Computed values

[r²SCAN] O-deficient site (V_O) with 2 H added, close to the a-Al2O3/a-SiO2 interface, 2.1 Å into the a-Al2O3 from interface 1 (remark: one site in one model; the passivant doesn't stay bonded at the defect; an unsure charge correction; the same calculation in HSE06 missed its lab check): transition level above valence band of amorphous Al2O3 (+4/+2) = 1.20 eV